optB88-vdW//r2SCAN+rVV10 run on clean tungsten (110) surface, reaction Hf(OiPr)4 → Hf(OiPr)3* + OiPr* (Hf(OiPr)4 = tetraisopropoxohafnium) at a full inhibitor layer of acetylacetone (enol) (bound by Hacac → C5H7O2* + ½ H2; 2.7 per nm²), in-plane cell area 1.48 nm² (remark: not checked against measurements) finished: ΔE, separated reactants → adsorbed products = 0.76 eV
rev-vdW-DF2 run on N in place of one Si atom in the top plane of the Si-terminated C49-TiSi2(021) surface, axes a < c < b, N relaxes off the site (remark: this method missed its lab check on pure metals; the real surface would probably be partly covered by its own adatoms) finished: substitution energy of N for Si (N referenced to gas-phase NH3 minus 3/2 H2, Si to solid Si) = 0.10 eV, E_seg (vs. equivalent site 5.4 Å deep, negative when this site is preferred) = -2.15 eV
hybrid DFT (HSE06) run on zinc-blende GeSi, Ce-for-Si substitution, chemical potentials referenced to the elemental phases (remark: not converged with the cell's size; a hybrid suits this metal reservoir poorly; not checked against measurements) finished: formation energy at the VBM for charge state +1 = 0.80 eV
B3LYP-D4/C-PCM run on transition state 2 of the aqueous-phase Si(OSiH3)(OH)2-OSiH3 + H3PO4 reaction (Si–O scission, cluster model of SiO2), 3 further explicit waters, etchant at 1 mol/L, associative path; at this point: H transfer finished: Si–O_LG distance (LG: leaving group) = 1.830 Å, magnitude of the imaginary frequency ν‡ = 463 cm⁻¹
DLPNO-CCSD(T)/CBS//B3LYP-D4 plus ωB97M-V/SMD solvation run on aqueous reaction H2SO4 + Al(OH)2(OAl(OH)2(H2O))(H2O) → S(O)2(OH)(OAl(OH)2(H2O)) + Al(OH)3(H2O), un-ionized molecules at 1 M in pure water, without explicit solvation (remark: checked against only a few measurements) finished: free-energy change ΔG from reactants to products at 25 °C = -20.8 kJ mol⁻¹
HSE06 ΔSCF on r2SCAN+rVV10 geometries run on pristine monoclinic ZrO2(-111), Cl atom (bonded to 2 Zr of the surface) of the adsorbed product of the step HfCl4 → HfCl3* + Cl*, areal coverage of 0.75 per square nanometer (remark: not checked against measurements; the product may have lower forms) finished: Cl 2p3/2 binding energy minus that of Cl bonded to Hf in gaseous HfCl4 = -2.97 eV
ωB97M-V//ωB97X-D3(BJ) run on gaseous Ir(NMe2)2, name: bis(dimethylamido)iridium (remark: not checked against measurements; a ground state's spin is unsure) finished: adiabatic IE = 7.13 eV
r2SCAN+rVV10 run on bare β-Si3N4(0001), band of the antisymmetric deformation of CH3 bonded to N (the lower in wavenumber of 2 such; one mode per cell) at the reacting site after the step Hf(NEtMe)4 → Hf(NEtMe)3* + NEtMe*, 1.5 nm² cell (remark: such values missed their lab check in r2SCAN+rVV10; the product may have lower forms) finished: ω_harm = 1408 cm⁻¹, ν̃_harm with H replaced by ²H = 1013 cm⁻¹
DFT (r2SCAN) run on Cu (Fm-3m), under equibiaxial tensile strain in the (111) plane, relaxed along the normal (remark: past the first instability in r2SCAN) finished: strain energy Es at biaxial strain ε = 12% = 185.5 meV/atom, strain energy Es at biaxial strain ε = 14% = 231.2 meV/atom, strain energy Es at biaxial strain ε = 16% = 276.6 meV/atom, strain energy Es at biaxial strain ε = 18% = 320.4 meV/atom
DFT (r2SCAN) run on TaN (P-6m2), C at an interstitial site, a further low-energy position, kick-out configuration with C in place of N and host N off its regular sites, C neighboring 6 Ta and lying 0.03 Å off the closest ideal N site finished: closest C-Ta contact = 2.24 Å
DFT (PBEsol) run on orthorhombic OsB2 (Pmmn), relaxed using the r2SCAN functional, a the shortest axis and b the longest finished: areal ballistic conductance for transport normal to the (001) plane = 0.456 ×10¹⁵ S/m², areal ballistic conductance for transport normal to the (100) plane = 0.456 ×10¹⁵ S/m², areal ballistic conductance for transport normal to the (010) plane = 0.551 ×10¹⁵ S/m², areal ballistic conductance for transport normal to the (110) plane = 0.469 ×10¹⁵ S/m², areal ballistic conductance for transport normal to the (101) plane = 0.470 ×10¹⁵ S/m², areal ballistic conductance for transport normal to the (011) plane = 0.510 ×10¹⁵ S/m²
DFT (r2SCAN) run on amorphous In-Ga-Zn oxide (In:Ga:Zn = 3:1:1), O atom (bonded to 4 Zn; 3.07 Å from the defect) at an O vacancy holding one H (charge +1; as H on metal; the missing O was bonded to 1 In and 3 Zn; nearest metals In at 2.0 Å, Zn at 2.1 Å, Zn at 2.2 Å, Zn at 2.7 Å and Zn at 3.2 Å) (remark: not checked against measurements; a learned potential made the glass; without the cell's charged background, about 0.2 eV higher per unit of positive charge; with the core hole its sign may differ) finished: initial-state oxygen 1s core-electron binding energy minus its mean value in the film without defects = 0.72 eV, O 1s BE shift (initial state only, same atom, defective minus pristine) = 0.34 eV
PBEsol ΔSCF on r2SCAN+rVV10 geometries run on pristine NiSi(010) in the Pnma setting with b as the smallest lattice parameter, surface Si atom (bonded to 4 Ni and Si, and to S of the adsorbate; level with the adsorbate-free surface's top heavy atom) beside intact adsorbed SOCl2, areal coverage of 0.89 per square nanometer (remark: its lab check passed, but had no case like this; the thin slab distorts; the surface is metastable, as it has a lower form; at best metastable, as a reacted form is lower) finished: Si 2p3/2 XPS peak position on a Fermi-referenced binding-energy scale calibrated with one measured line = 99.81 eV, ΔBE(Si 2p3/2) vs. the substrate peak = 0.05 eV
HISS + transition-state theory with a kT/h prefactor run on dangling bond on a silicon atom with two Si and one O nearest neighbors, in the vicinity of the interface of the Si(001)/SiO2/HfO2 stack, 0.6 Å into the Si from interface 1, the upper (001) face of Si against SiO2, total charge 0, reaction: Si-F + H2O → Si-OH + HF (remark: one path at one site in one model; not checked against measurements) finished: common logarithm of the forward rate coefficient in s⁻¹, with zero-point correction, at 125 °C = -3.3, common logarithm of the forward rate coefficient in s⁻¹, with zero-point correction, at 400 °C = 3.5, log10 kr (s⁻¹, ZPE-corrected, T = 125 °C) = -24.7, log10 kr (s⁻¹, ZPE-corrected, T = 400 °C) = -9.1
harmonic transition-state theory on RPBE//rev-vdW-DF2 run on the reaction acac* + NH3* → Hacac* + NH2* on Ru(0001), Hacac: acetylacetone (enol), acac: acetylacetonate finished: log10 of the reverse rate constant in s⁻¹ at 300 °C, per site at unit coverages = 7.3
DFT (PBEsol) run on polar orthorhombic (Pca21) ZrO2 with La on 12.5% of the cation sites, Ce on 6.25% of the cation sites and compensating vacancies on 3.12% of the O sites, stress-free, one quasi-random Zr26La4Ce2O62 cell, single domain, axis 1 the long one and 3 along the polarization as counted from fluorite (remark: not checked against measurements; the polar phase is strongly distorted) finished: e33 = -0.61 C m⁻², e31 = -0.11 C m⁻², e32 = -0.63 C m⁻², e15 = 0.26 C m⁻², e24 = 0.60 C m⁻²
r2SCAN+rVV10 run on one N2 molecule on free-standing monolayer h-BN with a triangular nine-atom hole (six B and three N) whose 9 rim atoms each carry one H, at the bottom of the physisorption potential well finished: out-of-plane distance of the mass center from the middle plane of the sheet = 1.88 Å, COM-to-defect-center distance projected onto the sheet plane = 1.35 Å, acute angle between the molecule's axis and the sheet's normal = 43 degrees, QTAIM charge of the molecule = -0.01 e, minimum distance between N of the molecule and H of the sheet = 2.79 Å, shortest distance from the molecule's N to the sheet's N = 3.28 Å
DD-PBE0 run on self-trapped holes (a peroxide at charge +2) in amorphous In-Zn oxide (In:Zn = 1:2), Fermi level at the conduction band minimum, against the perfect film (remark: a learned potential made the glass; not checked against measurements, and a related check on crystals missed) finished: standard deviation over sites at the top of the valence band of the formation energy (charge +2) = 0.31 eV
optB88-vdW//rev-vdW-DF2 run on dissociation of adsorbed H2O into adsorbed OH and H on Al/Ni-terminated NiAl(110) with 10.7 preadsorbed O atoms per nm², slab cell with a surface area of 0.94 nm² (remark: the same calculation in rev-vdW-DF2 missed its lab check on clean surfaces' barriers; the barrier may be too high, as the path starts above the reactants' lowest state; the surface itself rearranges; any barrier to entering the layer is left out) finished: TS energy vs. gas-phase reactant = -0.09 eV
hybrid DFT (HSE06) run on interstitial H near the interface of SiO2 on Si(111), 2.0 Å into the amorphous SiO2 from interface 2, bonded to 1 O at charge +1, bonded to 1 H at charge -1 (remark: one site in one model; the defect moves or rebonds away from this site; this method missed its lab check) finished: energy of the +1/0 charge transition level above the valence-band maximum of silicon = 0.86 eV, EC − Et (+1/0, Si) = 0.26 eV, (+1/0) charge transition level above the VBM of amorphous SiO2 = 4.49 eV, depth of the (+1/0) defect level below the conduction band edge of amorphous SiO2 = 2.99 eV, energy of the 0/-1 charge transition level above the valence-band maximum of silicon = 1.01 eV, EC − Et (0/-1, Si) = 0.11 eV
r2SCAN+rVV10 run on α-cristobalite SiO2(101) slab bearing 4.9 single silanols (≡Si-OH) per square nanometer of surface, band of the Si-O stretch of OH bonded to Si (mixed with the bend of OH bonded to Si; motion of the slab's own bonds; 4 modes per cell) at the reacting site before the step O-H* + Hf(NEtMe)4 → O-Hf(NEtMe)3* + HNEtMe, 1.6 nm² per periodic cell (remark: not checked against measurements) finished: IR intensity per cell with the field normal to the surface = 370 km/mol
DFT (r2SCAN) run on underdense amorphous InGaZnO4 of density 5.53 g/cm³, In atom (bonded to 5 O; 3.27 Å from the defect) at an O vacancy (charge +2; the missing O was bonded to 2 In and 1 Ga; nearest metals In at 2.4 Å, In at 2.5 Å, Ga at 2.9 Å, Ga at 3.0 Å and Zn at 3.1 Å) (remark: not checked against measurements; a learned potential made the glass; without the cell's charged background, about 0.2 eV higher per unit of positive charge; with the core hole its sign may differ) finished: initial-state indium 1s core-electron binding energy minus its mean value in the film without defects = -0.01 eV, In 1s BE shift (initial state only, same atom, defective minus pristine) = -0.06 eV
optB88-vdW//rev-vdW-DF2 run on the reaction 1/2 [RhCl(PF3)2]2(g) + 1/2 HCHO(g) → Rh(s) + 2 PF3(g) + 1/2 CO(g) + HCl(g) (remark: this method missed its lab check, putting depositions too far uphill) finished: electronic energy of reaction = 1.31 eV, ΔG_rxn (200 °C, each gas at 1 bar) = -0.75 eV, ΔG_rxn (300 °C, each gas at 1 bar) = -1.13 eV, ΔG_rxn (400 °C, each gas at 1 bar) = -1.50 eV
rev-vdW-DF2 run on the reaction AlH(N(CH3)3)* → Al(N(CH3)3)* + H* on Al-terminated Al3Ta(110) (remark: this method puts whole depositions too far uphill) finished: reaction energy with each species adsorbed separately = 0.46 eV
DFT (PBEsol) run on AlN (wurtzite), La content 8.33% of cation sites, film orientation (0001), -2% biaxial strain, Al44La4N48 simulation cell, one quasi-random structure (remark: not checked against measurements) finished: ε11^S (static, ⊥ c) = 9.81, static dielectric constant parallel to c at constant strain, ε∥^S = 11.78
r2SCAN+rVV10//rev-vdW-DF2 run on reaction Al(CH3CH(CH2)CH3)3Cl* + Ti(CH3)Cl2* → Al(CH3CH(CH2)CH3)2Cl* + Ti(CH3CH(CH2)CH3)(CH3)Cl2* on Al-terminated γ-TiAl(110) (remark: this method puts whole depositions too far uphill; the energy of spin polarization is rev-vdW-DF2's; the slab's lower magnetic state isn't used) finished: reaction energy with each species adsorbed separately = -0.78 eV
r2SCAN+rVV10 run on antipolar orthorhombic Pbca HfO2 with a manganese cation fraction of 9.38% and a compensating oxygen-vacancy concentration of 4.69% of O sites, stress-free, Hf29Mn3O61 SQS supercell, one configuration finished: cell volume divided by the number of cation sites = 32.87 Å³, total spin magnetic moment per cell, from a ferromagnetic starting configuration = 15 μ_B
RPBE on rescaled r2SCAN geometries run on RhAl (Pm-3m), free-standing 0.63 nm thick (110) film, 3 atomic layers, with 8 N atoms/nm² adsorbed in an ordered layer on the top face (remark: this method missed its lab check on elements' work functions) finished: average work function of the top and bottom surfaces = 5.22 eV
rev-vdW-DF2 run on W_3 cluster supported on a MoSe2 monolayer, unreacted adsorbed state (remark: the same calculation in r2SCAN+rVV10 missed its lab check; rests on an intact structure that is metastable against reacting with the surface; the flat form isn't level) finished: energy of the heaped or upright form less the flat-lying form = 0.08 eV
DFT (r2SCAN) run on amorphous indium zinc oxide with an atomic In:Zn ratio of 2:1, O atom (bonded to 2 In and 2 Zn; 3.94 Å from the defect) at interstitial H (charge +1; as a hydroxyl; nearest metals Zn at 2.4 Å, Zn at 2.5 Å, In at 2.6 Å, In at 2.7 Å and In at 2.9 Å) (remark: such values missed their lab check; a learned potential made the glass) finished: NQCC C_Q for ¹⁷O = -0.67 MHz, EFG asymmetry parameter η = 0.72
HSE06-D3(BJ)//r2SCAN+rVV10 run on amorphous HfO2 with 6.7 OH per nm², reaction O-[C5H13O2Si]* + Hf(OtBu)4 → O-Hf(OtBu)3* + [C5H13O2Si]OtBu* (Hf(OtBu)4 = tetrakis(tert-butoxo)hafnium) at a full inhibitor layer of trimethoxy(propyl)silane (bound by Si(nPr)(OMe)3 + H* → SiC5H13O2* + CH4O; 2.5 per nm²), less one molecule per cell,, 1.19 nm² cell (remark: not checked against measurements; one patch of a glass that a learned potential made) finished: ΔE, separated reactants → adsorbed products = 0.53 eV
r2SCAN + Boltzmann transport with a constant mean free path run on Bi2Zr (Pnnm), crystal structure from r2SCAN, cell edges c, a, b in order of increasing length (remark: not checked against measurements; without dispersion, so weakly bound layers or chains may lie too far apart) finished: transverse ordinary magnetoresistance Δρ/ρ0 (three-axis mean, B × mean free path = 100 T·nm) = 5.7 %, transverse ordinary magnetoresistance Δρ/ρ0 (three-axis mean, B × mean free path = 1000 T·nm) = 130 %, orbital contribution to the longitudinal magnetoresistance at Bλ = 100 T nm, averaged over x, y and z = 2.0 %, orbital contribution to the longitudinal magnetoresistance at Bλ = 1000 T nm, averaged over x, y and z = 19 %